Q: What does r2SCAN+U give for lithium lead plutonium bromide (LiPbPuBr6) (P-31c)?
A: The electrons per atom (filled shells, Pb 6s) is 2.0, the band centre from the valence band top (filled shells, Pb 6s) is -6.94 eV, the electrons per atom (filled shells, Pb 6p) is 1.3, the electrons per atom (filled shells, Pu 6d) is 1.8, the electrons per atom (filled shells, Pu 5f) is 5.2 and the band centre from the valence band top (filled shells, Pu 5f) is -0.57 eV.